{"formula": "Ca2DyTaO6", "sg": "P21/c", "case": "(110) surface", "xc": "r²SCAN", "surface energy γ [J/m^2]": 1.30}
{"formula": "ordered LiBa0.75Sr0.25P", "sg": "P-3m1", "case": "(10-12) facet", "xc": "r²SCAN", "surface energy γ [J/m^2]": 0.66}
{"formula": "Li8Ca5MgSi4N12", "sg": "C2/m", "xc": "r²SCAN", "calculated band-gap energy [eV]": 3.11}
{"formula": "thulium rhodium germanide Tm2Rh3Ge5", "sg": "C2/c", "case": "(001) facet", "xc": "r²SCAN", "r2SCAN E_ads(CH4, molecular) [eV]": -0.19}
{"formula": "RaCN2", "sg": "R-3m", "case": "(11-26) facet", "xc": "r2SCAN+rVV10", "surface energy γ [J/m^2]": 0.57}
{"formula": "barium palladium silicide BaPd2Si2", "sg": "P4/mmm", "xc": "r²SCAN", "volume [Å³/atom]": 20.1}
{"formula": "Sr3GeSe4", "sg": "I-43m", "xc": "r2SCAN+rVV10", "volume [Å³/atom]": 28.6}
{"formula": "Mg14Rh6IrCu21", "sg": "R-3", "case": "(0001) surface", "xc": "r²SCAN", "remark": "on the Mg side of (0001), next to Ir", "CH4 dissociation barrier starting from the gas-phase molecule at the r2SCAN level [eV]": 0.40, "energy barrier for CH4 dissociation from the molecularly adsorbed state (r²SCAN) [eV]": 0.51, "E_TS(CH4 dissociation, r²SCAN) [eV]": 0.40}
{"formula": "VRu2", "sg": "Immm", "xc": "r²SCAN", "formation energy from the elements [eV/atom]": -0.03}
{"formula": "double perovskite Sr2MgTeO6", "sg": "I4/m", "xc": "r²SCAN", "magnetization M [μ_B/atom]": 0.00}
{"formula": "Tl4CaTe3", "sg": "I4/mcm", "xc": "HSE06", "calculated band-gap energy [eV]": 0.47}
{"formula": "palladium copper antimonide Pd2CuSb", "sg": "Fm-3m", "xc": "r²SCAN", "magnetization M [μ_B/atom]": 0.00}
{"formula": "scandium magnesium nitride Sc3MgN", "sg": "Pm-3m", "xc": "r2SCAN+rVV10", "volume [Å³/atom]": 18.3}
{"formula": "zirconium zinc oxide Zr3ZnO", "sg": "Cmcm", "xc": "r²SCAN", "calculated density [g/cm3]": 6.96, "signed distance to the hull of all other phases (positive above) [meV per atom]": -12, "cohesive energy [eV/atom]": 5.61, "density of states at the Fermi level [per eV per atom]": 0.63}
{"formula": "Ti4Ta3GaAlC6", "sg": "P2/m", "case": "(001) facet, slab: large", "xc": "BEEF-vdW, on RPBE's structures", "energy of adsorption E_ad of hydrogen at the BEEF-vdW level [eV]": -0.31, "energy of adsorption E_ad of nitrogen at the BEEF-vdW level [eV]": -1.35, "difference in adsorption energies ΔE_ads(H) − ΔE_ads(N) at the BEEF-vdW level [eV]": 1.05}
{"formula": "Pb3Zr2TiO12", "sg": "Pc", "xc": "r²SCAN", "ε_∞ (r2SCAN)": 6.03}